Calculated properties

We ran r2SCAN+rVV10 on a single Al adatom on Cu(110) under 3% of biaxial tension (remark: this method missed its lab check on metal adatoms; the adatom is metastable, as it's lower once it enters or rearranges the surface) and found that its adatom adsorption energy E_ads (gas-phase atom as zero, negative if bound) is -4.108 eV.

When a single Ni adatom on Si(100)-(2×1), with one OH and one H on each dimer, and every OH on the same side of the row is calculated with rev-vdW-DF2 (remark: the same calculation in r2SCAN+rVV10 missed its lab check on metal adatoms; it lies within the top layers, so is no ordinary adatom; the program warned about an electronic state), the adatom adsorption energy E_ads (gas-phase atom as zero, negative if bound) is -4.233 eV.

When the Co monomer on Ru(0001) with a quarter of the first-layer atoms replaced by W is calculated with PBEsol (remark: the same calculation in r2SCAN+rVV10 missed its lab check on metal adatoms; the added element's arrangement is assumed), the adatom adsorption energy E_ads (gas-phase atom as zero, negative if bound) is -4.913 eV.

When an individual Cu adatom on Al(111) at +1.5% (tensile) in-plane biaxial strain is calculated with PBEsol (remark: the same calculation in r2SCAN+rVV10 missed its lab check on metal adatoms), the adatom adsorption energy E_ads (gas-phase atom as zero, negative if bound) is -3.227 eV.

We ran r2SCAN+rVV10 on an individual C atom on the (110) surface of Ir (remark: not checked against measurements; the program warned about an electronic state; the slab's magnetism may be an artefact) and found that its adatom adsorption energy E_ads (gas-phase atom as zero, negative if bound) is -7.379 eV.

When one adsorbed Ge atom on the bare (110) surface of NiAl is calculated with r2SCAN+rVV10 (remark: not checked against measurements), the adatom adsorption energy E_ads (gas-phase atom as zero, negative if bound) is -4.159 eV.

We ran rev-vdW-DF2 on one adsorbed Ge atom on the bare (10-10) surface of AlN (remark: not checked against measurements) and found that its adatom adsorption energy E_ads (gas-phase atom as zero, negative if bound) is -3.000 eV.

When isolated P adatom on an h-BN monolayer is calculated with PBEsol (remark: not checked against measurements; functionals disagree on its spin), the adatom adsorption energy E_ads (gas-phase atom as zero, negative if bound) is -0.231 eV.

When an individual Pt atom on the (100) surface of Ta is calculated with r2SCAN+rVV10 (remark: this method missed its lab check on metal adatoms), the adatom adsorption energy E_ads (gas-phase atom as zero, negative if bound) is -7.949 eV.

We ran PBEsol on an individual O atom on the (111) surface of Rh (remark: not checked against measurements) and found that its adatom adsorption energy E_ads (gas-phase atom as zero, negative if bound) is -5.620 eV.

We ran r2SCAN+rVV10 on an individual Nb atom on the (111) surface of Ni (remark: this method missed its lab check on metal adatoms) and found that its adatom adsorption energy E_ads (gas-phase atom as zero, negative if bound) is -5.312 eV.

When a single Hf adatom supported on a MoSe2 monolayer sheet is calculated with HSE06+D3(BJ)//r2SCAN+rVV10 (remark: the same calculation in r2SCAN+rVV10 missed its lab check on metal adatoms; the adatom is metastable, as it's lower once it enters or rearranges the surface; functionals disagree on its spin), the adatom adsorption energy E_ads (gas-phase atom as zero, negative if bound) is -2.297 eV.

When a single Ta adatom on Pt(100) is calculated with RPBE (remark: the same calculation in r2SCAN+rVV10 missed its lab check on metal adatoms; the adatom is metastable, as it's lower once it enters or rearranges the surface), the adatom adsorption energy E_ads (gas-phase atom as zero, negative if bound) is -8.714 eV.

We ran RPBE on a single O adatom on Au(111) (remark: not checked against measurements) and found that its adatom adsorption energy E_ads (gas-phase atom as zero, negative if bound) is -2.809 eV.

We ran RPBE on an individual Si atom on the (100) surface of Pd (remark: not checked against measurements; the program warned about an electronic state; the slab's magnetism may be an artefact) and found that its adatom adsorption energy E_ads (gas-phase atom as zero, negative if bound) is -6.470 eV.

We ran PBEsol on a single Al adatom on W(110) under 3% of biaxial tension (remark: the same calculation in r2SCAN+rVV10 missed its lab check on metal adatoms) and found that its adatom adsorption energy E_ads (gas-phase atom as zero, negative if bound) is -4.457 eV.